r2SCAN+rVV10 shifted to the HSE06 gap predicts that C6H12ClNO3 (space group P21) has a n (λ = 589 nm, E nearly ⊥ bc) of 1.60, a nb(589 nm) of 1.61 and a RI at 589 nm (5° from the c axis) of 1.68.

r²SCAN predicts that CaNiIn2 (space group Cmcm) has an E_form of -0.44 eV atom⁻¹.

r²SCAN gives Y6AsO12 (space group R-3) a mean Y Bader volume of 12.3 Å³, a mean As Bader volume of 6.4 Å³ and a mean O Bader volume of 14.1 Å³.

r²SCAN predicts that LaNi2Sn2 (space group I4/mmm) has a number of 5d electrons per lanthanum atom in filled states of 2.2, a centroid of the occupied La 5d PDOS (EF = 0) of -2.18 eV, a number of 4f electrons per lanthanum atom in filled states of 0.2, a centroid of the occupied La 4f PDOS (EF = 0) of -1.66 eV, a number of 3d electrons per nickel atom in filled states of 8.9 and a centroid of the occupied Ni 3d PDOS (EF = 0) of -1.63 eV.